crystal & symmetry & case & functional & remark & specific surface energy [J m-2] \\
\hline
geikielite (MgTiO3) & - & (10-17) surface plane & r²SCAN+U & - & 1.20 \\
In5Se & C2/m & (111) surface & DFT-r2SCAN & - & 0.27 \\
MoZn5 & Immm & (001) surface & DFT-r2SCAN & - & 1.50 \\
monoclinic Hf3As & C2/c & (201) surface plane & DFT-r2SCAN & - & 1.98 \\
tetragonal Sc4AuGa3 & P4/mmm & (001) surface plane & r²SCAN+rVV10 & - & 1.71 \\
trigonal Nb2C & P-3m1 & (0001) surface plane & r²SCAN+rVV10 & - & 2.90 \\
BaMg6O(PO4)4 & R-3m & (11-20) surface & DFT-r2SCAN & perhaps lowered by a distortion & 0.68 \\
hexagonal AuInO2 & P63/mmc & (20-21) surface plane & DFT-r2SCAN & may be polar & 1.06 \\
MgCdSn2P4 & I-4 & (101) surface & DFT-r2SCAN & - & 0.76 \\
tetragonal MnFe3Al4 & P4/mmm & (001) surface plane & DFT-r2SCAN & - & 2.32 \\
monoclinic Zn16TiW7O32 & C2 & (010) surface plane & r²SCAN+U & - & 0.41 \\
orthorhombic ZrVMo & Imma & (112) surface plane & DFT-r2SCAN & - & 2.46 \\